Q: What does BEEF-vdW on rescaled rev-vdW-DF2 geometries give for the Al-terminated Al3Ta(110) surface with one Al atom at 4.0 Å depth replaced by W (remark: the same calculation in rev-vdW-DF2 missed its lab check on pure metals)?
A: The substitution energy of W for Al relative to bulk W and bulk Al is 1.61 eV.